r2SCAN meta-GGA predicts that Ba2Mn2As2O [C2/m] has an energy above the convex hull of 0.0 meV per atom, a cohesive energy (E_coh) of 4.25 eV per atom and a theoretical density of 5.65 g/cm³.
r2SCAN meta-GGA predicts that the (001) surface of MgCuP [Pnma] (ending in Mg over P) has a specific surface energy of 1.09 J/m2.
HSE06 hybrid DFT gives the Gd6MoO12 (0001) surface [R-3] (3 O termination above 3 O and 3 Gd, from the bulk band edges) an ionisation energy of 6.77 eV.
r2SCAN with HSE06 band edges gives an O self-interstitial in normal spinel dimagnesium titanate an E(2+/+) - E_VBM of 0.68 eV, an E_CBM - E(2+/+) of 5.62 eV, an E(+/0) - E_VBM of 1.39 eV, an E_CBM - E(+/0) of 4.91 eV, an E(-/2-) - E_VBM of 3.87 eV and an E_CBM - E(-/2-) of 2.43 eV.
r2SCAN meta-GGA predicts that a statistically disordered mixed crystal of InV0.75P0.25O4 [Cmcm] has a mean atomic volume of 13.2 Å³/atom.
r2SCAN+rVV10 predicts that the CuGa2AsTe2 (001) surface [I-4m2] (half a layer of Cu termination above Te, from the bulk band edges) has a conduction band minimum below the vacuum level of 4.08 eV.
r2SCAN+rVV10 gives YPSe3S [P-1] a vertical distance between the top and bottom atoms of a layer of 5.19 angstrom, a repeat distance per layer in the bulk of 6.97 angstrom and a minimum interatomic separation between neighbouring layers of 3.61 angstrom.
r2SCAN meta-GGA gives the (100) surface of CaMg4Ag [Pmma] (ending in half a plane of Mg over Mg and CaMgAg) a direction-averaged surface stress (tensile positive) of 0.3 N/m.
r2SCAN meta-GGA predicts that MnSc2S4 [Fd-3m] has a distance between the nearest manganese and sulfur atoms of 2.42 angstrom and a distance between the nearest scandium and sulfur atoms of 2.58 angstrom.
r2SCAN meta-GGA gives Zr2TaC2 [C2/c] a formation enthalpy of -0.81 eV per atom.
r2SCAN with HSE06 band edges gives a Ga-on-Si antisite in SrGa2Si2O8 [C2/c] (on the 8f position with (x, y, z) = (0.14, 0.42, 0.9)) (remark: From another starting structure this defect rearranged the whole cell, so a lower form exists, its energies are upper limits, and its levels may be wrong) a FWHM at 300 K of the luminescence from electron capture by a centre of charge 0 of 0.73 eV.
r2SCAN with HSE06 band edges predicts that N substituting for O in Ca3In2Si3O12 [Ia-3d] (in the growth regime where the defect forms most readily) has a defect formation energy E^f for a mid-gap Fermi level of 2.91 eV.
HSE06 hybrid DFT predicts that the Mg-Al pair (Mg_Ti–Al_Ti) in rutile titania [P42/mnm] (remark: sensitive to the host's soft mode; the host may rearrange around Al_Ti–Mg_Ti(+1); shallow levels aren't counted) has a most positive stable net charge of 1 e.
r2SCAN meta-GGA gives the Zr3AuIn2 (001) surface [P4/mmm] (Zr termination above Au and, on the other side, In termination above Zr and In) an averaged surface energy E_surf of 1.87 J/m2 and a tensile surface stress averaged over both faces and all in-plane directions of 1.4 N/m.
HSE06 hybrid DFT predicts that the spinel Cu2GeO4 (001) surface (half a layer of Cu termination above 2 O, from the bulk band edges) has a conduction band minimum below the vacuum level of 5.94 eV.
r2SCAN meta-GGA predicts that the Sc6InS3 (10-2) surface [P21/m] (S termination above Sc) has a vertical relaxation of surface sulfur (negative towards the centre of the slab) of 0.19 angstrom.
r2SCAN with HSE06 band edges gives 6H-zinc(II) sulfide [P63mc] a p-type doping limit above the VBM of -0.33 eV and an n-type doping limit (E_CBM − EF) of 0.18 eV.
r2SCAN+rVV10 gives the Mg2CdZnSe4 (001) surface [I-42m] (half a layer of Mg termination above 2 Se) a specific surface energy of 0.89 J/m2.
HSE06 hybrid DFT gives the WSb2O6 (100) surface [P-1] (Sb termination above O and O, from the bulk band edges) a conduction band minimum below the vacuum level of 3.91 eV.
HSE06 hybrid DFT predicts that the O-C pair (O_C–C_Si) in β-carborundum has a total magnetic moment in charge state +2 of 0 μB and a total magnetic moment in charge state +1 of 1 μB.
HSE06 hybrid DFT predicts that the Sn2OF2 (010) surface [C2/m] (Sn termination above 2 F, from the bulk band edges) has a conduction band minimum below the vacuum level of 2.73 eV.
RPA+ on HSE06's orbitals gives H_i migration in zinc-blende indium(III) phosphide (1+ charge state) an E_mig for diffusion in three dimensions of 1.01 eV.
r2SCAN+rVV10 predicts that Sn2SiS4 [P21/c] has a distance between the nearest silicon and sulfur atoms of 2.10 angstrom and a distance between the nearest tin and sulfur atoms of 2.65 angstrom.
r2SCAN meta-GGA predicts that the CaHf4S8 (10-11) surface [R-3m] (2 S termination above 2 Hf) has an electron work function of 5.18 eV.
r2SCAN with HSE06 band edges gives Sb substituting for Te in tellurium(VI) oxide [R-3c] (remark: further charges may be stable) a no. of unpaired electrons for defect charge 0 of 1 and a no. of unpaired electrons for defect charge -1 of 0.00.
HSE06 hybrid DFT predicts that the cubic potassium silicofluoride (110) surface [Fm-3m] (2 F termination above K2SiF2, from the bulk band edges) has an ionisation energy of 10.26 eV.
r2SCAN+U gives the (010) surface of La2TiVO6 [P21/c] (ending in O over O and La, from the bulk band edges) a conduction band minimum below the vacuum level of 2.45 eV.
r2SCAN meta-GGA predicts that the copper(II) selenite (001) surface [P-1] (half a layer of Cu termination above SeO, from the bulk band edges) has an ionisation energy of 5.84 eV.
r2SCAN+rVV10 gives the W3MoSe4S4 (0001) surface [P-6m2] (Se termination above Mo, from the bulk band edges) an ionisation energy of 5.19 eV.
r2SCAN+U gives the Sr2VO4 (100) surface [Pna21] (O termination above SrO, V, O, O, V, SrO, O, O, Sr, SrO, SrO, VO, O, O, VO, SrO, SrO, Sr, O and O, from the bulk band edges) (remark: The ionisation energy lies outside the usual range, so it may be wrong) a conduction band minimum below the vacuum level of 1.93 eV.
r2SCAN meta-GGA gives the Y2IrPtSi4 (011) surface [Amm2] (half a layer of Y termination above Y, Si and Ir) an electron work function of 3.19 eV.
r2SCAN+rVV10 with HSE06 band edges gives Sn vacancy in Li2SnSe3 [Cc] (in the growth that favours it most) an E_form at the VBM (q = +2) of 0.40 eV, an E_form at the VBM (q = +1) of 0.86 eV, an E_form at the VBM (q = 0) of 1.78 eV, an E_form at the VBM (q = -1) of 3.49 eV and an E_form at the VBM (q = -2) of 4.73 eV.